First-principles data

Compound & Symmetry & Case & Functional & Remark & Result \\
\hline
MoP & P$\bar{6}$m2, No. 187 & Sn diffusion via vacancies, replacing molybdenum, with a molybdenum-site vacancy as its partner & RPBE on r2SCAN geometries & not checked against measurements; a structure wasn't relaxed in its final electronic state & solute-vacancy binding energy (positive if they attract) 0.50 eV \\
MgZnO2 (Pmc21) with In on 3.12% of the Mg sites (6.6×10²⁰ cm⁻³) & - & ordered alloy, periodic array of neutral dopants, at the undoped r2SCAN lattice, no spin-orbit coupling & TASK on r2SCAN geometries & not checked against measurements & spectral weight kept by the unfolded band (at the Fermi surface) 63 %; share of the band on In (at the Fermi surface) 18 %; share of the band on the replaced atom before doping (at the Fermi surface) 0.3 % \\